Computed values

RPBE run on niobium zirconium titanium nitride (NbZrTiN3) (#42) finished: N(E) within ~0.4 eV of EF = 0.438 states/eV per atom
LDA run on Hf3Zr3C2N2 (P1), Se substituting for N (next to 4 Hf and 2 Zr), 1 in 6 finished: N(E) within ~0.4 eV of EF = 0.498 states/eV per atom
r2SCAN run on ordered Hf1.5Zr0.5CN (#25) finished: N(E) within ~0.4 eV of EF = 0.195 states/eV per atom
PBE run on rock-salt HfN, neutral native N interstitial (N(i)), 32-atom supercell finished: N(E) within ~0.4 eV of EF = 0.289 states/eV per atom